Calculated properties

According to DFT (r2SCAN), the scandium phosphide Sc3P2 in Pnma, #62 has a TCR at 300 K of 0.39 % per K, a volume resistivity at 77 K of 6.9 μΩ·cm, a lowest 8 nm nanowire resistivity among the three axes at 300 K of 48 μΩ·cm, a current-weighted average electron MFP ⟨ℓ⟩ at 300 K of 5.1 nm, a Drude lifetime τ_D at T = 300 K of 19 fs and an electronic thermal conductivity from the Wiedemann–Franz law at 300 K of 11 W/m·K.
At the DFT (r2SCAN) level, the zirconium titanium carbide Zr2Ti2C3 in C2/m, #12 shows a vibrational contribution to the free energy at 50 K of 70 meV atom⁻¹, a vibrational contribution to the free energy at 100 K of 69 meV atom⁻¹, a vibrational contribution to the free energy at 200 K of 62 meV atom⁻¹, a vibrational contribution to the free energy at 298 K of 48 meV atom⁻¹, a vibrational contribution to the free energy at 600 K of -29 meV atom⁻¹ and a vibrational contribution to the free energy at 1000 K of -187 meV atom⁻¹.